HSE06 hybrid DFT predicts that TlLiSO₄ (space group #173) has a volume of 15.4 Å³ per atom.
r2SCAN meta-GGA gives ReSnCl₆ (space group #146) a volume of 28.8 Å³ per atom.
r2SCAN+U predicts that Fe₄Na₅O₉ (space group #164) has a volume of 10.8 Å³ per atom.
r2SCAN meta-GGA predicts that Al₃Zr₅ (space group #140) has a volume of 20.7 Å³ per atom.
DFT (PBE) predicts that W₂AlLiN₄ (space group #164) has a volume of 9.4 Å³ per atom.
r2SCAN meta-GGA predicts that K2PbGeO4 (space group R3m) has a volume of 18.2 Å³ per atom.
r2SCAN meta-GGA gives La₃SiBi₂ (space group #12) a volume of 34.6 Å³ per atom.
r2SCAN meta-GGA predicts that LuTl₃I₆ (space group #5) has a volume of 47.4 Å³ per atom.